DFT results

Compound; Space group; Case; Method; Remark; Density of states within about 0.4 eV of the Fermi energy [states/eV per atom]
In2Te; P-3m1; -; LDA; doubtful; 0.285
MgRh2Si; Fm-3m; -; r²SCAN; doubtful; 0.330
A15 InNb₃; -; Li_In defect, 1-in-8 replacement; r2SCAN+rVV10; -; 1.230
SnPtMg₄; R-3m, no. 166; -; r²SCAN; -; 0.387